{"formula": "1T-TiTe2", "sg": "P-3m1", "xc": "isotropic Eliashberg theory in PBEsol", "superconducting transition temperature from isotropic Eliashberg theory [K]": 0.1}
{"formula": "Th2Re3Tc", "sg": "P63/mmc", "xc": "isotropic Eliashberg theory in PBEsol", "superconducting transition temperature from isotropic Eliashberg theory [K]": 2.0}
{"formula": "CaPtP", "sg": "P-6m2", "xc": "isotropic Eliashberg theory in PBEsol", "superconducting transition temperature from isotropic Eliashberg theory [K]": 2.2}
{"formula": "RuPtIn2Sn2", "sg": "#166", "xc": "isotropic Eliashberg theory in PBEsol", "superconducting transition temperature from isotropic Eliashberg theory [K]": 2.1}